First-principles data

Q: What does PBEsol ΔSCF on r2SCAN+rVV10 geometries give for a surface Al atom (bonded to 4 O, and to O of the adsorbate; 1.8 Å below the adsorbate-free surface's top heavy atom) beside intact adsorbed BuPO3H2 on amorphous Al₂O₃ with 7.2 OH groups/nm² (surface coverage 0.45 nm⁻²) (remark: its lab check passed, but had no case like this; one small patch, and a learned potential made the glass; the surface is metastable, as it has a lower form)?
A: The Al 2p3/2 chemical shift referenced to the substrate's own Al 2p3/2 line is 0.63 eV.

Task: estimate the HSE06 result for a defect pair of a Mn substitutional on Ga and F in an interstitial position (Mn_Ga–Fᵢ) in wurtzite GaN in P6₃mc, hexagonal (charge +2, spin 1/2, about Cs symmetry, nucleus: N with 1 Mn at 1.56 Å and 1 Ga at 2.03 Å, 1.56 Å from the atom with the most spin) (remark: may be spin-contaminated).
Answer: principal component of A(¹⁴N) with the smallest absolute value -2.40 MHz, intermediate-magnitude principal value of the ¹⁴N hyperfine tensor -6.71 MHz, principal ¹⁴N hyperfine coupling constant of largest magnitude -67.8 MHz and core-polarization contribution to the ¹⁴N isotropic hyperfine coupling constant 30.6 MHz

Task: estimate the binary-encounter-Bethe (BEB) theory on G0W0 levels//ωB97X-D3(BJ) result for gaseous SiF(OH) (name: fluoro(hydroxo)silicon) (remark: not checked against measurements).
Answer: E(σ_max) for electron-impact ionization 86 eV

Task: estimate the r2SCAN on HSE06 geometries result for a defect pair of a Sr substitutional on Hf and a vacancy on the O sublattice (Sr_Hf–V_O) in o-HfO₂ in Pca2₁, orthorhombic (charge +1, spin 1/2, on the O site with 3 Hf at a mean 2.10 Å, about C1 symmetry, nucleus: O with 3 Hf at 2.10 to 2.19 Å and 1 O at 2.19 Å, 2.19 Å from the atom with the most spin) (remark: this charge is never the stable one; the electron may be partly the host's own; in a test radical the isotropic part was over 25% off the all-electron value).
Answer: a_iso(¹⁷O) -80.9 MHz and ¹⁷O anisotropic HFCC A_aniso (A∥ = A_iso + 2A_aniso) -70.5 MHz

Task: estimate the LAK on r2SCAN geometries result for an O atom (bonded to 3 Ga; 3.76 Å from the defect) at an O vacancy holding one H (charge -1; as H on metal; the missing O was bonded to 3 Ga; nearest metals Ga at 1.9 Å, Ga at 1.9 Å, Ga at 2.0 Å, Ga at 2.6 Å and Ga at 3.2 Å) in glassy Ga₂O₃ (remark: such values missed their lab check; a learned potential made the glass; metals trap two of the electrons).
Answer: ¹⁷O C_Q 4.21 MHz

Q: What does PBEsol (partly with r2SCAN force constants) + T-matrix and Boltzmann transport give for Ti in an interstitial position (Tiᵢ) in zincblende GaAs in F4̄3m, cubic (charge state +1, 3 unpaired electrons, free-carrier scattering neglected, defect concentration 1 × 10²⁰ cm⁻³) (remark: the same calculation in r2SCAN missed its lab check on dopants that give free carriers; the defect's scattering is probably a little low; leaves out scattering by the defect's spin or reorientation)?
A: The average inverse relaxation time for phonon-defect scattering at 0.5 THz is 0.025 ns⁻¹, the average inverse relaxation time for phonon-defect scattering at 1 THz is 0.54 ns⁻¹, the average inverse relaxation time for phonon-defect scattering at 1.5 THz is 8.1 ns⁻¹, the average inverse relaxation time for phonon-defect scattering at 2 THz is 62 ns⁻¹, the average inverse relaxation time for phonon-defect scattering at 3 THz is 69 ns⁻¹ and the average inverse relaxation time for phonon-defect scattering at 4 THz is 150 ns⁻¹.

Task: estimate the HSE06 on r2SCAN geometries result for an O atom (bonded to 1 In and 2 Ga; to 2 In and 2 Ga without the defect; 3.15 Å from the defect) at an O vacancy (charge +2; the missing O was bonded to 2 In and 1 Ga; nearest metals Ga at 2.1 Å, In at 2.5 Å, In at 2.7 Å, In at 3.1 Å and In at 3.2 Å) in amorphous InGaO_x (In/Ga = 3/1) (remark: such values missed their lab check; a learned potential made the glass).
Answer: ¹⁷O C_Q 4.32 MHz

Task: estimate the GGA-PBEsol result for Ag at the coincidence interface of Ru(0001) with Si-terminated 3C-SiC(111) (one solute atom per 0.76 nm², matched at 4:3 surface cells, rotated by 30°, SiC strained by 1.4% and 1.4%) (remark: the same calculation in r2SCAN missed its lab check; an idealized interface, with no sites tried inside the SiC).
Answer: change in Griffith work of interfacial separation per solute atom (Rice-Wang, negative if embrittling), solute on the ruthenium fracture surface -0.67 eV